When an O atom (bonded to 4 Zn; 2.67 Å from the defect) at an O vacancy holding one H (charge +1; as H on metal; the missing O was bonded to 2 In and 2 Zn; nearest metals Zn at 1.8 Å, In at 2.2 Å, In at 2.4 Å, Zn at 2.6 Å and Zn at 3.0 Å) in a-In-Zn-O (cation ratio In:Zn = 1:3) is calculated with DFT-r2SCAN (remark: not checked against measurements; a learned potential made the glass; without the cell's charged background, about 0.2 eV higher per unit of positive charge; with the core hole its sign may differ), the initial-state O 1s binding energy relative to the average for oxygen in the defect-free film is 0.55 eV and the defect-induced initial-state shift in the O 1s binding energy of the same atom is 0.16 eV.
When the model's only O atom bonded to one Al and one H in the amorphous Al2O3 in a stack of amorphous Al2O3 on monolayer MoS2 is calculated with PBEsol on HSE06+D3(BJ) geometries (remark: atoms' shifts narrowly missed their lab check; one small model of the interface), the initial-state O 1s core-level shift relative to the mean line inside amorphous Al2O3 is 0.65 eV.
When an O atom (bonded to 1 In and 2 Ga; 3.11 Å from the defect) at an O vacancy holding one H (charge +1; as H on metal; the missing O was bonded to 4 Ga; nearest metals Ga at 1.8 Å, Ga at 2.0 Å, Ga at 2.2 Å, Ga at 2.2 Å and Ga at 3.3 Å) in a-In-Ga-O (cation ratio In:Ga = 1:2) is calculated with DFT-r2SCAN (remark: not checked against measurements; a learned potential made the glass; without the cell's charged background, about 0.2 eV higher per unit of positive charge; with the core hole its sign may differ), the initial-state O 1s binding energy relative to the average for oxygen in the defect-free film is -0.11 eV and the defect-induced initial-state shift in the O 1s binding energy of the same atom is 0.10 eV.
When an O atom (bonded to 1 In, 1 Ga and 1 Zn; 2.98 Å from the defect) at an O vacancy (charge 0; the missing O was bonded to 2 In and 1 Zn; nearest metals In at 2.0 Å, Zn at 2.1 Å, In at 2.6 Å, In at 2.7 Å and Ga at 3.4 Å) in amorphous In-Ga-Zn oxide (In:Ga:Zn = 3:1:1) is calculated with DFT-r2SCAN (remark: not checked against measurements; a learned potential made the glass; it may ionize in a larger cell; with the core hole its sign may differ), the initial-state O 1s binding energy relative to the average for oxygen in the defect-free film is -0.07 eV and the defect-induced initial-state shift in the O 1s binding energy of the same atom is 0.13 eV.
We ran DFT-r2SCAN on an O atom (bonded to 1 In, 1 Ga and 2 Zn; 3.80 Å from the defect) at an O vacancy holding one H (charge -1; as H on metal; the missing O was bonded to 1 Ga and 2 Zn; nearest metals Ga at 1.5 Å, Zn at 1.7 Å, Zn at 1.8 Å, Zn at 2.7 Å and Ga at 3.3 Å) in amorphous In-Ga-Zn oxide (In:Ga:Zn = 1:3:6) (remark: not checked against measurements; a learned potential made the glass; metals trap two of the electrons, and in HSE06 such forms are almost never as stable as charge +1; without the cell's charged background, about 0.2 eV higher per unit of positive charge; with the core hole its sign may differ) and found that its initial-state O 1s binding energy relative to the average for oxygen in the defect-free film is -0.11 eV and its defect-induced initial-state shift in the O 1s binding energy of the same atom is -0.32 eV.
When an O atom (bonded to 2 Ga and 1 Zn; 3.40 Å from the defect) at an O vacancy (charge 0; the missing O was bonded to 3 Ga; nearest metals Ga at 1.4 Å, Ga at 1.7 Å, Ga at 2.1 Å, Ga at 3.5 Å and Ga at 3.5 Å) in amorphous oxide with a metal composition of In:Ga:Zn = 1:3:2 is calculated with DFT-r2SCAN (remark: not checked against measurements; a learned potential made the glass; with the core hole its sign may differ), the initial-state O 1s binding energy relative to the average for oxygen in the defect-free film is -0.39 eV and the defect-induced initial-state shift in the O 1s binding energy of the same atom is -0.17 eV.
When an O atom (bonded to 2 In and 1 Ga; 3.78 Å from the defect) at an O vacancy holding one H (charge +1; as H on metal; the missing O was bonded to 2 In and 1 Ga; nearest metals Ga at 1.9 Å, In at 2.1 Å, In at 2.5 Å, Ga at 3.5 Å and In at 3.5 Å) in melt-quenched amorphous InGaZnO4 (quench rate 270 K/ps) is calculated with DFT-r2SCAN (remark: not checked against measurements; a learned potential made the glass; without the cell's charged background, about 0.2 eV higher per unit of positive charge; with the core hole its sign may differ), the initial-state O 1s binding energy relative to the average for oxygen in the defect-free film is 0.00 eV and the defect-induced initial-state shift in the O 1s binding energy of the same atom is 0.07 eV.
When an O atom (bonded to 2 In, 1 Ga and 1 Zn; 3.60 Å from the defect) at an O vacancy (charge 0; the missing O was bonded to 3 In and 1 Zn; nearest metals In at 1.7 Å, In at 1.8 Å, In at 2.7 Å, Zn at 2.7 Å and In at 3.6 Å) in amorphous oxide with a metal composition of In:Ga:Zn = 5:1:3 is calculated with DFT-r2SCAN (remark: not checked against measurements; a learned potential made the glass; with the core hole its sign may differ), the initial-state O 1s binding energy relative to the average for oxygen in the defect-free film is 0.27 eV and the defect-induced initial-state shift in the O 1s binding energy of the same atom is -0.13 eV.